With GGA-PBEsol, we obtain for NbCo2B4 (Immm) a bulk modulus of 309 GPa.
Calculations on C₇H₆N₂ (No. 4) (external pressure of 0.5 GPa) with HSE06+D3 yield a calculated electronic band gap of 4.33 eV.
With GGA-PBEsol, we obtain for TiTa₂Mo₄ (No. 12) a ΔH_f of -0.10 eV per atom.
Calculations on Nb₈Mn (No. 139) with HSE yield a cell volume per atom of 17.0 A^3/atom.